Relaxed structures from a DFT study of interstitial Ag at the perfect screw dislocation in CdTe (F-43m)

They can include metastable forms and reference structures, such as a clean host or a free molecule. Learned potentials proposed many of the starting structures, and made any amorphous part.

The defect in the dipole's cell (AgCd288Te288, charge +1), relaxed in r2SCAN:
577
Lattice="24.4714 -22.6404 2.3182 23.7863 22.6404 -2.3204 0 0 18.5481" pbc="T T T"
Cd 16.937 11.72 -0.852
Cd 33.021 11.866 -0.907
Cd 30.332 8.076 -0.767
Te 16.94 14.558 -0.814
Te 22.31 10.81 -0.676
Te 30.348 10.909 -0.722
Te 27.669 7.102 -0.641
Cd 22.298 7.973 -0.646
Cd 24.977 11.78 -0.632
Cd 19.609 15.504 -0.575
Te 24.977 14.615 -0.509
Cd 27.643 15.589 -0.544
Te 19.554 18.334 -0.299
Te 27.595 18.419 -0.279
Cd 22.216 19.312 -0.214
Te 2.291 -0.474 0.194
Cd 45.169 0.416 0.277
Cd 4.946 0.512 0.259
Cd 30.56 -3.266 0.372
Te 42.498 -0.569 0.37
Cd 14.466 -3.306 0.485
Te 10.314 -0.437 0.491
Te 4.898 3.336 0.539
Te 36.029 -4.143 0.648
Cd 7.564 4.288 0.746
Cd 39.798 4.213 0.8
Te 7.563 7.122 0.806
Cd 36.038 -7.002 0.926
Te 39.732 7.046 0.97
Te 37.029 3.462 1.125
Cd 10.248 8.02 1.085
Cd 12.915 11.802 1.136
Te 12.947 3.245 1.294
Te 15.606 7.018 1.345
Cd 34.331 8.11 1.301
Cd 11.92 -6.958 1.398
Cd 12.933 0.41 1.402
Te 34.355 10.935 1.405
Cd 15.629 4.177 1.54
Cd 18.286 7.939 1.546
Te 18.295 10.776 1.464
Te 9.245 -7.938 1.597
Te 31.671 7.151 1.554
Cd 20.962 11.735 1.638
Cd 28.994 11.833 1.611
Te 11.94 -4.125 1.717
Cd 38.576 -3.315 1.738
Cd 36.63 0.808 1.69
Te 20.989 3.247 1.748
Cd 31.646 4.325 1.659
Te 23.651 7.054 1.681
Cd 26.317 8.026 1.68
Te 26.327 10.862 1.685
Te 20.965 14.571 1.732
Te 29.001 3.337 1.814
Cd 23.652 4.22 1.825
Te 28.995 14.668 1.762
Cd 23.63 15.54 1.818
Te 18.358 -0.564 1.868
Cd 6.469 -3.233 1.951
Te 34.201 -0.487 1.953
Cd 21.016 0.416 2.005
Te 26.363 -0.483 2.128
Cd 29 0.515 2.113
Te 23.586 18.369 2.072
Cd 26.246 19.354 2.063
Te 23.883 -4.27 2.511
Cd 18.533 -3.347 2.532
Cd 0.938 0.468 2.529
Cd 26.542 -3.295 2.555
Te 46.535 -0.519 2.56
Te 6.304 -0.443 2.551
Te 31.923 -4.204 2.734
Cd 41.097 0.382 2.726
Cd 24.007 -18.419 2.82
Cd 23.948 -7.096 2.792
Te 15.878 -4.294 2.812
Cd 8.948 0.536 2.814
Te 21.336 -19.394 2.886
Te 21.283 -8.061 2.858
Te 29.322 -7.99 2.874
Cd 34.583 -3.256 2.883
Te 23.991 -15.586 2.955
Cd 26.663 -14.62 2.969
Te 26.662 -11.783 2.95
Cd 21.299 -10.892 2.978
Cd 29.334 -10.828 3.036
Cd 31.995 -7.049 3.022
Cd 18.633 -14.668 3.08
Te 18.623 -11.836 3.142
Cd 15.926 -7.112 3.105
Te 38.454 -0.674 3.101
Te 41.09 3.213 3.081
Te 8.923 3.357 3.074
Te 34.711 -11.776 3.255
Te 37.384 -7.991 3.277
Cd 38.4 8.028 3.321
Te 11.59 7.054 3.426
Cd 13.257 -10.798 3.503
Cd 35.654 4.36 3.515
Te 14.257 10.825 3.478
Cd 11.597 4.212 3.579
Te 35.696 7.168 3.591
Cd 14.268 7.984 3.639
Te 13.256 -7.962 3.675
Cd 40.054 -7.12 3.799
Te 14.316 -0.656 3.849
Cd 16.944 11.706 3.765
Cd 33.015 11.879 3.751
Te 16.96 14.541 3.775
Cd 7.883 -7.016 3.942
Te 16.96 3.206 3.887
Te 19.63 7.008 3.882
Cd 30.324 8.084 3.886
Te 30.344 10.916 3.923
Te 40.017 -4.284 4.03
Te 33.02 3.371 3.95
Cd 19.628 4.169 4.047
Te 27.663 7.107 4.003
Cd 22.297 7.976 3.991
Te 22.306 10.814 3.964
Cd 24.973 11.783 4.007
Cd 19.621 15.503 4.05
Cd 16.96 0.359 4.139
Cd 27.657 4.275 4.132
Te 24.97 14.619 4.134
Cd 27.637 15.592 4.097
Te 7.825 -4.179 4.238
Cd 10.472 -3.175 4.164
Te 25.001 3.294 4.16
Cd 42.684 -3.35 4.348
Cd 32.947 0.552 4.295
Te 19.597 18.331 4.308
Te 22.375 -0.517 4.359
Cd 25.027 0.467 4.43
Te 27.587 18.422 4.368
Cd 22.255 19.31 4.408
Te 30.334 -0.461 4.451
Cd 22.537 -3.325 4.813
Te 2.321 -0.473 4.807
Te 19.881 -4.3 4.867
Te 27.9 -4.234 4.9
Cd 45.165 0.423 4.898
Cd 4.972 0.516 4.886
Cd 30.558 -3.258 5.02
Te 42.5 -0.563 4.986
Te 25.356 -19.346 5.127
Te 25.297 -8.027 5.121
Cd 14.465 -3.304 5.123
Te 10.31 -0.437 5.132
Cd 19.985 -18.458 5.224
Cd 28.023 -18.374 5.179
Cd 19.941 -7.122 5.174
Cd 27.963 -7.065 5.175
Te 4.904 3.338 5.173
Te 28.014 -15.54 5.29
Cd 22.642 -14.661 5.28
Te 22.641 -11.826 5.295
Cd 25.311 -10.861 5.263
Te 36.065 -4.163 5.258
Te 19.967 -15.623 5.383
Cd 30.686 -14.586 5.43
Te 30.69 -11.748 5.368
Te 17.274 -8.061 5.416
Te 33.369 -7.971 5.362
Cd 39.746 4.2 5.43
Cd 7.569 4.289 5.382
Te 7.564 7.122 5.441
Cd 17.282 -10.891 5.473
Cd 33.371 -10.817 5.551
Cd 36.045 -7.013 5.56
Cd 37.051 0.427 5.591
Te 39.73 7.035 5.609
Te 37.059 3.264 5.706
Cd 10.25 8.015 5.721
Te 14.597 -11.779 5.792
Cd 12.914 11.786 5.772
Te 12.946 3.245 5.932
Cd 34.342 8.09 5.942
Cd 11.921 -6.956 6.038
Cd 12.929 0.41 6.039
Te 15.605 7.019 5.984
Te 34.359 10.918 6.045
Te 18.286 10.785 6.104
Te 9.243 -7.927 6.242
Cd 15.628 4.178 6.178
Te 31.676 7.142 6.191
Cd 18.283 7.948 6.183
Cd 31.664 4.312 6.276
Te 23.646 7.058 6.32
Cd 26.31 8.032 6.322
Te 26.322 10.867 6.325
Cd 20.955 11.74 6.277
Cd 28.989 11.838 6.255
Te 11.939 -4.123 6.356
Cd 38.623 -3.282 6.351
Te 20.986 3.249 6.387
Te 20.952 14.577 6.376
Te 28.991 14.672 6.403
Te 18.353 -0.565 6.507
Te 34.439 -0.439 6.527
Te 29.012 3.337 6.452
Cd 23.648 4.224 6.465
Cd 23.618 15.546 6.461
Cd 6.463 -3.232 6.593
Cd 21.009 0.418 6.647
Te 23.57 18.376 6.728
Cd 26.232 19.359 6.709
Te 26.383 -0.478 6.77
Cd 29.025 0.514 6.76
Te 46.606 -0.514 7.138
Cd 0.999 0.482 7.143
Te 23.888 -4.267 7.15
Cd 18.531 -3.348 7.171
Cd 26.547 -3.292 7.196
Te 6.297 -0.442 7.196
Cd 41.104 0.359 7.349
Cd 23.949 -7.094 7.429
Te 15.877 -4.297 7.449
Te 31.949 -4.199 7.362
Cd 34.597 -3.203 7.444
Te 21.335 -19.39 7.522
Cd 24.007 -18.417 7.457
Te 21.285 -8.061 7.496
Te 29.33 -7.984 7.508
Cd 8.942 0.534 7.456
Te 23.992 -15.583 7.592
Cd 26.663 -14.616 7.605
Te 26.664 -11.78 7.587
Cd 21.296 -10.893 7.615
Cd 18.629 -14.675 7.718
Cd 29.337 -10.822 7.672
Cd 15.925 -7.115 7.743
Cd 32.006 -7.043 7.653
Te 38.479 -0.685 7.69
Te 41.089 3.202 7.702
Te 8.922 3.356 7.712
Te 18.623 -11.842 7.78
Te 34.709 -11.783 7.891
Te 37.39 -8.012 7.91
Cd 38.392 8.014 7.952
Cd 13.256 -10.802 8.142
Cd 35.701 4.245 8.064
Te 11.589 7.053 8.065
Te 14.253 10.825 8.122
Cd 11.596 4.21 8.217
Te 35.713 7.079 8.198
Te 13.255 -7.966 8.313
Cd 14.266 7.984 8.28
Cd 40.082 -7.212 8.407
Cd 16.94 11.705 8.415
Cd 33.019 11.868 8.388
Te 16.943 14.54 8.442
Te 14.312 -0.658 8.487
Te 16.957 3.206 8.525
Te 19.625 7.012 8.519
Cd 30.327 8.078 8.518
Cd 7.879 -7.012 8.588
Te 40.123 -4.386 8.556
Te 33.044 3.352 8.567
Te 27.664 7.108 8.639
Cd 22.291 7.98 8.63
Te 22.3 10.818 8.602
Te 30.345 10.911 8.559
Cd 24.967 11.787 8.646
Cd 19.624 4.173 8.685
Cd 19.606 15.499 8.697
Cd 27.631 15.595 8.737
Cd 10.47 -3.175 8.803
Cd 16.954 0.36 8.777
Cd 33.062 0.529 8.843
Te 25.003 3.296 8.795
Cd 27.66 4.276 8.762
Te 24.964 14.622 8.773
Te 7.822 -4.176 8.88
Cd 42.747 -3.371 8.967
Te 22.379 -0.515 8.995
Te 19.565 18.329 8.982
Te 27.581 18.425 9.009
Te 30.422 -0.454 9.065
Cd 25.033 0.468 9.065
Cd 22.223 19.317 9.062
Cd 22.538 -3.324 9.45
Te 19.882 -4.3 9.504
Te 27.922 -4.224 9.534
Te 42.684 -0.562 9.498
Te 2.303 -0.469 9.462
Cd 4.957 0.514 9.532
Cd 45.32 0.456 9.482
Cd 30.584 -3.253 9.646
Te 25.368 -19.337 9.76
Cd 28.033 -18.365 9.814
Te 25.304 -8.021 9.757
Cd 19.94 -7.123 9.811
Cd 27.972 -7.057 9.808
Cd 14.463 -3.306 9.76
Te 10.307 -0.437 9.773
Te 4.903 3.338 9.811
Cd 19.978 -18.462 9.86
Te 28.019 -15.533 9.925
Cd 22.642 -14.658 9.915
Te 22.643 -11.821 9.931
Cd 25.314 -10.856 9.899
Te 36.092 -4.177 9.853
Te 19.969 -15.624 10.02
Te 30.691 -11.746 10.004
Te 33.369 -7.976 9.995
Cd 39.778 4.199 10.049
Cd 7.568 4.288 10.02
Cd 30.691 -14.583 10.066
Cd 17.278 -10.897 10.108
Te 17.273 -8.066 10.052
Cd 36.961 0.489 10.138
Te 7.564 7.122 10.079
Cd 33.372 -10.82 10.187
Cd 36.042 -7.014 10.18
Te 39.735 7.034 10.243
Te 14.594 -11.792 10.429
Te 37.073 3.293 10.354
Cd 10.249 8.016 10.359
Cd 12.909 11.797 10.411
Cd 34.368 8.046 10.54
Te 12.944 3.245 10.571
Te 15.603 7.019 10.624
Cd 11.919 -6.959 10.674
Cd 12.926 0.409 10.678
Te 34.365 10.883 10.67
Cd 38.745 -3.494 10.84
Cd 15.626 4.179 10.817
Te 31.689 7.131 10.816
Cd 18.282 7.947 10.825
Te 18.284 10.784 10.751
Te 9.244 -7.937 10.879
Cd 31.672 4.302 10.88
Cd 20.954 11.74 10.919
Cd 28.988 11.835 10.887
Te 11.938 -4.126 10.993
Te 20.984 3.251 11.022
Te 23.645 7.059 10.955
Cd 26.309 8.032 10.956
Te 26.32 10.866 10.959
Te 20.947 14.577 11.019
Te 28.991 14.67 11.037
Te 18.351 -0.566 11.142
Te 29.02 3.331 11.077
Cd 23.646 4.225 11.097
Cd 23.614 15.547 11.101
Cd 6.457 -3.229 11.233
Te 34.46 -0.455 11.168
Cd 21.006 0.419 11.28
Te 26.409 -0.475 11.394
Cd 29.061 0.505 11.356
Te 23.559 18.377 11.37
Cd 26.223 19.356 11.35
Te 38.847 -0.795 11.729
Te 23.896 -4.264 11.784
Cd 18.53 -3.349 11.807
Cd 26.556 -3.289 11.826
Te 46.564 -0.51 11.825
Te 6.292 -0.441 11.838
Cd 41.411 0.414 11.839
Cd 0.966 0.473 11.806
Te 31.978 -4.193 11.993
Cd 34.644 -3.228 12.049
Cd 24.024 -18.398 12.091
Te 21.288 -8.057 12.132
Te 29.335 -7.977 12.144
Cd 23.953 -7.091 12.064
Te 15.876 -4.3 12.085
Cd 8.938 0.535 12.095
Te 21.356 -19.371 12.154
Te 24.002 -15.568 12.227
Cd 26.674 -14.606 12.242
Te 26.669 -11.771 12.223
Cd 21.299 -10.89 12.251
Cd 29.342 -10.815 12.308
Cd 32.011 -7.038 12.286
Te 41.112 3.212 12.334
Cd 18.63 -14.67 12.351
Te 18.624 -11.838 12.416
Cd 15.923 -7.119 12.378
Te 8.921 3.357 12.351
Te 34.707 -11.781 12.53
Te 37.375 -7.999 12.552
Cd 38.394 8.013 12.582
Cd 35.67 4.238 12.689
Te 11.588 7.054 12.704
Cd 13.253 -10.81 12.775
Te 35.715 7.077 12.834
Te 14.251 10.831 12.759
Te 13.254 -7.973 12.948
Cd 11.595 4.211 12.855
Cd 14.264 7.988 12.918
Cd 33.022 11.861 13.001
Cd 40.064 -7.205 13.08
Te 14.313 -0.658 13.124
Cd 30.332 8.071 13.14
Cd 16.938 11.707 13.061
Te 16.94 14.544 13.101
Cd 7.878 -7.013 13.22
Te 16.958 3.206 13.162
Te 33.024 3.366 13.207
Te 19.626 7.01 13.158
Te 22.303 10.815 13.239
Te 30.349 10.905 13.187
Te 40.035 -4.376 13.283
Cd 19.625 4.172 13.322
Te 27.668 7.104 13.268
Cd 22.293 7.977 13.268
Cd 24.97 11.785 13.283
Cd 19.603 15.504 13.34
Cd 10.469 -3.175 13.438
Cd 16.956 0.359 13.414
Cd 33.05 0.555 13.438
Te 25.004 3.294 13.424
Cd 27.662 4.272 13.384
Te 24.966 14.62 13.408
Cd 27.634 15.592 13.372
Te 7.822 -4.178 13.514
Cd 42.673 -3.379 13.625
Te 22.382 -0.516 13.623
Te 19.543 18.336 13.622
Te 27.583 18.421 13.643
Te 30.421 -0.456 13.689
Cd 25.036 0.465 13.68
Cd 22.208 19.312 13.703
Te 19.882 -4.3 14.139
Cd 22.539 -3.325 14.082
Te 2.295 -0.472 14.111
Te 27.926 -4.223 14.167
Te 42.543 -0.569 14.235
Cd 45.215 0.422 14.175
Cd 4.95 0.514 14.173
Cd 30.589 -3.257 14.269
Ag 38.672 -0.848 14.347
Te 25.365 -19.34 14.398
Te 25.306 -8.018 14.394
Cd 19.94 -7.123 14.446
Cd 27.974 -7.056 14.445
Cd 14.464 -3.307 14.395
Te 10.307 -0.438 14.409
Cd 19.997 -18.439 14.495
Cd 28.03 -18.369 14.452
Cd 25.318 -10.852 14.536
Te 36.039 -4.153 14.541
Te 4.9 3.338 14.45
Te 28.018 -15.535 14.563
Cd 22.654 -14.65 14.553
Te 22.647 -11.815 14.568
Te 30.69 -11.746 14.642
Te 33.36 -7.971 14.636
Te 19.978 -15.608 14.656
Cd 30.69 -14.583 14.704
Cd 17.277 -10.897 14.745
Te 17.273 -8.066 14.688
Cd 39.818 4.206 14.707
Cd 7.566 4.289 14.658
Te 7.563 7.123 14.717
Cd 33.37 -10.817 14.825
Cd 36.03 -7.005 14.824
Te 39.739 7.04 14.877
Cd 10.248 8.02 14.997
Cd 12.909 11.805 15.049
Te 14.594 -11.793 15.065
Te 37.042 3.465 15.074
Te 12.945 3.245 15.208
Cd 34.354 8.071 15.158
Cd 11.92 -6.961 15.308
Cd 12.927 0.409 15.315
Te 15.604 7.02 15.259
Te 34.36 10.903 15.299
Te 18.287 10.784 15.392
Te 9.246 -7.943 15.506
Cd 15.627 4.179 15.453
Cd 31.652 4.312 15.533
Te 31.684 7.138 15.451
Cd 18.283 7.946 15.464
Cd 28.995 11.83 15.519
Te 11.939 -4.128 15.626
Cd 38.637 -3.508 15.627
Te 23.651 7.054 15.59
Cd 26.316 8.026 15.589
Te 26.327 10.861 15.592
Cd 20.956 11.738 15.555
Te 20.989 3.247 15.657
Te 29.007 3.331 15.711
Cd 23.652 4.22 15.732
Te 20.953 14.575 15.653
Te 28.997 14.665 15.668
Cd 23.619 15.544 15.736
Te 18.356 -0.566 15.777
Cd 36.652 0.84 15.764
Cd 6.458 -3.231 15.868
Te 34.233 -0.477 15.893
Cd 21.014 0.416 15.913
Te 26.388 -0.481 16.02
Cd 29.034 0.506 15.968
Te 23.562 18.373 16
Cd 26.225 19.355 15.983
Te 23.892 -4.266 16.419
Cd 18.532 -3.349 16.442
Cd 0.941 0.468 16.446
Cd 26.553 -3.293 16.458
Te 46.536 -0.518 16.481
Te 6.292 -0.443 16.474
Te 31.941 -4.2 16.641
Cd 41.188 0.382 16.605
Cd 24.015 -18.414 16.728
Cd 23.952 -7.092 16.701
Te 15.877 -4.298 16.721
Cd 8.937 0.535 16.73
Te 21.343 -19.389 16.791
Te 21.286 -8.057 16.769
Te 29.325 -7.985 16.784
Cd 34.605 -3.252 16.775
Te 23.996 -15.581 16.866
Cd 26.668 -14.615 16.88
Te 26.665 -11.779 16.861
Cd 21.3 -10.889 16.889
Cd 29.337 -10.823 16.947
Cd 31.999 -7.045 16.931
Cd 18.637 -14.664 16.989
Cd 15.924 -7.116 17.014
Te 38.576 -0.765 17.003
Te 41.106 3.206 16.991
Te 8.92 3.357 16.987
Te 18.624 -11.833 17.054
Te 34.707 -11.777 17.168
Te 37.371 -7.988 17.191
Cd 38.407 8.028 17.222
Te 11.589 7.055 17.34
Cd 13.254 -10.804 17.41
Cd 35.604 4.397 17.398
Te 14.253 10.832 17.392
Cd 11.594 4.212 17.491
Te 35.69 7.197 17.497
Te 13.254 -7.968 17.584
Cd 14.266 7.989 17.553
Cd 40.054 -7.175 17.726
Cd 7.884 -7.018 17.85
Te 14.318 -0.658 17.759
Te 16.961 3.204 17.797
Te 19.632 7.004 17.791
Te 32.995 3.39 17.865
Te 40.007 -4.338 17.983
Cd 16.961 0.358 18.049
Cd 19.63 4.166 17.957
Cd 27.662 4.27 18.03
Te 7.829 -4.181 18.145
Cd 10.475 -3.175 18.072
Te 25.004 3.292 18.064
Cd 32.886 0.583 18.159
Cd 42.668 -3.361 18.27
Te 22.382 -0.516 18.261
Te 30.3 -0.469 18.349
Cd 25.037 0.464 18.32
Cd 22.54 -3.324 18.719
Te 19.882 -4.298 18.776
Te 27.9 -4.235 18.809
Te 25.357 -19.345 19.037
Te 25.296 -8.027 19.032
Cd 20.001 -18.454 19.133
Cd 28.023 -18.373 19.09
Cd 19.942 -7.12 19.084
Cd 27.963 -7.066 19.085
Te 28.015 -15.539 19.201
Cd 22.646 -14.659 19.19
Te 22.642 -11.824 19.205
Cd 25.312 -10.862 19.174
Te 19.969 -15.62 19.294
Cd 30.688 -14.585 19.341
Te 30.69 -11.746 19.28
Te 17.274 -8.058 19.326
Te 33.364 -7.966 19.276
Cd 17.282 -10.888 19.383
Cd 33.371 -10.813 19.464
Te 14.597 -11.778 19.702
